Simulation summary

* AlGa₂As₂Sb (P1): DFT (PBE) mixing enthalpy with respect to Imm2 Ga₃As₂Sb and Imm2 Al₃As₂Sb 4.559 meV/atom